Simulation summary

At the PBEsol on HSE06 geometries level, Ir on C's site in C in Fd-3m (charge 0, spin 1/2, about C3v symmetry, nucleus: C with 4 C at 1.52 to 1.55 Å, 4.01 Å from the atom with the most spin, mean of 3 alike) shows an isotropic ¹³C hyperfine coupling a of 17.1 MHz, an axial ¹³C hyperfine coupling b (A∥ = a + 2b) of 1.36 MHz and a net spin on the atom (in its Voronoi cell) of 0.012 electrons.

According to DD-PBE0 on HSE06 geometries, C on Si's site next to Ga on Si's site in 4H-SiC in P63mc (4H polytype, charge 0, spin 1/2, on the hexagonal site of Si and the quasi-cubic site of Si, about Cs symmetry, nucleus: C with 3 Si at 1.85 to 1.88 Å and 1 Ga at 1.98 Å, 3.28 Å from the atom with the most spin, mean of 2 alike) has an isotropic ¹³C hyperfine coupling a of 5.19 MHz, an axial ¹³C hyperfine coupling b (A∥ = a + 2b) of 7.28 MHz and a net spin on the atom (in its Voronoi cell) of 0.067 electrons.